First-principles data

r²SCAN+rVV10 run on Rb2BaO2 (P21/c, #14) finished: shear modulus = 10 GPa, E = 26 GPa
DFT (r2SCAN) run on Y2Sc2Ga2O (I4/mmm, #139) finished: shear modulus = 64 GPa, E = 153 GPa
DFT (r2SCAN) run on TlBaVO4 (Pnma, #62) finished: shear modulus = 18 GPa, E = 49 GPa
DFT (r2SCAN) run on GaZrSe (P4/nmm, #129) finished: shear modulus = 42 GPa, E = 111 GPa
r²SCAN+rVV10 run on Co4Ni3 (R-3m, #166) finished: shear modulus = 109 GPa, E = 283 GPa
r²SCAN+U run on Zn4CoO5 (P3m1, #156) finished: shear modulus = 40 GPa, E = 111 GPa
DFT (r2SCAN) run on Ta5W3 (P4/mmm, #123) finished: shear modulus = 65 GPa, E = 179 GPa
DFT (r2SCAN) run on Ti3MoRh (Cmcm) finished: shear modulus = 75 GPa, E = 190 GPa
r²SCAN+rVV10 run on ZrCu4In (F-43m, #216) finished: shear modulus = 46 GPa, E = 124 GPa
DFT (r2SCAN) run on ordered BeTe0.6Se0.4 (I-4m2, #119) finished: shear modulus = 47 GPa, E = 114 GPa
r²SCAN+rVV10 run on ordered In0.5Ga0.5Se0.5S0.5 (P-3m1, #164) finished: shear modulus = 18 GPa, E = 46 GPa
DFT (r2SCAN) run on Tm6Cu16Al7 (Fm-3m, #225) finished: shear modulus = 64 GPa, E = 159 GPa
r²SCAN+rVV10 run on Sc2SnTe4 (C2/m, #12) finished: shear modulus = 21 GPa, E = 54 GPa
DFT (r2SCAN) run on HfW (Pm-3m, #221) finished: shear modulus = 53 GPa, E = 146 GPa
DFT (r2SCAN) run on Ho2Tm2Ir3 (R-3m) finished: shear modulus = 48 GPa, E = 127 GPa
r²SCAN+rVV10 run on CaB2O4(I) finished: shear modulus = 43 GPa, E = 111 GPa